{"compound": "Mn4Fe2GeSi", "space_group": "P-4m2", "system": "at 8 GPa", "method": "r2SCAN", "remark": "doubtful", "lowest optical phonon at the zone centre (negative if imaginary) [cm⁻¹]": 148.0}